{"formula": "Y2LaNi", "sg": "P4mm", "xc": "vdW-DF-cx", "computed band gap [eV]": 0.00}
{"formula": "MgCd3S2Se2", "sg": "R3m", "xc": "r2SCAN meta-GGA", "remark": "without LO-TO splitting", "highest zone-center phonon [cm-1]": 306}
{"formula": "PbSi3CGe3", "sg": "R3m, rhombohedral", "xc": "MS-PBEl", "computed band gap [eV]": 0.00}
{"formula": "Ag2HgGeTe4", "sg": "I-42m, tetragonal", "case": "+0.5% biaxial strain in the (100) plane", "xc": "PET-OMat-S+D3(BJ) (machine-learned potential)", "energy relative to the unstrained cell [meV/atom]": 0.178, "mean in-plane stress, positive in tension [GPa]": 0.170}
{"formula": "Al4BSb5", "sg": "R3m", "xc": "revTPSS", "density of states within about 0.2 eV of the Fermi level [states/eV per atom]": 0.034}
{"formula": "TiCr2Mn", "sg": "F-43m, cubic", "xc": "PBEsol+SOC", "density of states within about 0.2 eV of the Fermi level [states/eV per atom]": 0.681}
{"formula": "CsBiS2", "sg": "R3m, rhombohedral", "xc": "HLE16", "hole mass (harmonic mean over directions) [m_e]": 2.508}
{"formula": "CoAuSn4", "sg": "P4/mmm, tetragonal", "xc": "HSE06 hybrid DFT", "density of states within about 0.2 eV of the Fermi level [states/eV per atom]": 0.429, "shear modulus (Hill average) [GPa]": 23.03, "Young's modulus (Hill average) [GPa]": 63.44, "elastic constant C11 [GPa]": 123.9, "elastic constant C12 [GPa]": 65.91, "elastic constant C13 [GPa]": 69.34}
{"formula": "Ti4NbWAl6", "sg": "C2/m, monoclinic", "xc": "PET-OMat-S (machine-learned potential)", "remark": "without LO-TO splitting", "highest zone-center phonon [cm-1]": 329}
{"formula": "HfZrN2", "sg": "P4/mmm", "xc": "DFT (PBEsol)", "density of states within about 0.2 eV of the Fermi level [states/eV per atom]": 0.308, "mean Fermi velocity [10⁵ m/s]": 10.11, "shear modulus (Hill average) [GPa]": 164.3, "Young's modulus (Hill average) [GPa]": 411.6, "Drude plasma energy (mean over directions) [eV]": 9.094, "Drude plasma energy (in the basal plane) [eV]": 9.092}
{"formula": "GaAlTe2Se", "sg": "Cmc2_1, orthorhombic", "xc": "r2SCAN+D3(BJ)", "volume [Å³/atom]": 26.9}
{"formula": "BeO", "sg": "P42/mnm", "case": "+1.2% biaxial strain in the (100) plane", "xc": "r2SCAN meta-GGA", "remark": "without LO-TO splitting", "highest zone-center phonon [cm-1]": 972, "experimental value": "unstrained BeO (bromellite, P63mc): highest zone-centre phonon = 1097 cm⁻¹ (Raman)"}